Computed values

orthorhombic FrLi<sub>2</sub>As in Pmmn | BLYP | lowest optical phonon at the zone centre (negative if imaginary) 23.18 cm⁻¹